Simulation summary

Crystal & Symmetry & Theory & Centre-to-centre layer separation in the crystal [Å] & Shortest distance between atoms in adjacent layers [Å] \\
\hline
C4H5DyN2O7S & P21/c, no. 14 & r²SCAN+rVV10 & 10.53 & 2.19 \\